First-principles data

| crystal | symmetry | case | functional | remark | ⁶⁹Ga isotropic hyperfine coupling [MHz] | anisotropic part (A∥ − a_iso)/2 of the ⁶⁹Ga hyperfine interaction [MHz] |
|---|---|---|---|---|---|---|
| wurtzite GaN | P63mc, #186 | Be substitutional on Ga, charge 0, spin 1/2, about C3v symmetry, nucleus: Ga with 4 N at 1.93 to 1.95 Å, 1.94 Å from the atom with the most spin, mean of 3 alike | PBEsol on HSE06 geometries | the isotropic part lacks core polarization | -71.1 | -1.36 |